First-principles data

Compound & Case & Theory & Remark & Infrared intensity (per cell, field normal to the surface) [km/mol] \\
\hline
SiO2(101) (α-cristobalite, 4.9 single silanols/nm²) & band of the torsion of OH bonded to Si (one mode per cell) at the reacting site after the step Hf-O-H* + HfCl4 → Hf-O-HfCl3* + HCl (earlier: HfCl4 binds at O-H and loses Cl as HCl, then H2O replaces the grafted group's Cl with OH, releasing HCl (three times)), A_cell = 1.6 nm² & r²SCAN+rVV10 & not checked against measurements; the product may have lower forms; less sure, as it couples to atoms that were held & 0.8 \\